## dissociative electron attachment to gas-phase HOCO yielding O⁻ and C(OH), parent molecule: hydroxyformyl radical
B2GP-PLYP-D3(BJ)//ωB97X-D3(BJ) results
remark: not checked against measurements
thermochemical reaction threshold ΔE(0 K): 5.19 eV

## nitrogen substituting for oxygen in amorphous indium gallium zinc oxide (In:Ga:Zn = 1:4:1), at an O site originally bonded to Zn at 1.96 Å, Zn at 1.98 Å, Ga at 2.02 Å, In at 2.17 Å
r²SCAN results
remark: a learned potential made the glass; not checked against measurements, and a related check on crystals missed; one site in one model
reaction energy for filling the oxygen vacancy with ½N2 (charge state 0 → -1, Fermi level at the CBM, negative if favorable): -0.19 eV
reaction energy for filling the oxygen vacancy with ½N2 (charge state +2 → -1, Fermi level at the CBM, negative if favorable): -0.04 eV

## magnesium oxide MgO, Na_Mg center, charge -1, no free-carrier scattering, 1e20 defects/cm³
PBEsol (partly with r2SCAN force constants) + T-matrix and Boltzmann transport results
remark: the same calculation in r2SCAN missed its lab check on dopants that give free carriers
lattice thermal conductivity at 300 K with defect scattering from the mass difference only: 54.2 W m-1 K-1

## fragmentation of adsorbed CH3NCH into CH3N and CH adspecies on Si-terminated CoSi2(111)
rev-vdW-DF2 results
remark: not checked against measurements
surface reaction energy ΔE, each adsorbate in its own cell: 1.09 eV